Calculated properties

1. ordered Ba₀.₂₅Ca₀.₇₅Si₂ [R32]: DFT (LDA) (remark: doubtful: it includes the strain energy of another functional's geometry) energy of mixing from BaSi2 and CaSi2 in the P4332 structure 8.950 meV/atom